r2SCAN run on tetragonal SrCoAgP (space group P4/nmm) finished: states at the Fermi level = 0.44 per eV per atom
r2SCAN run on CaIrGaSn (space group Amm2) finished: states at the Fermi level = 0.38 per eV per atom
r2SCAN run on orthorhombic FeCu (space group Cmme) finished: states at the Fermi level = 0.47 per eV per atom
r2SCAN run on tetragonal CrMn2Pd9 (space group P4/mmm) finished: states at the Fermi level = 0.94 per eV per atom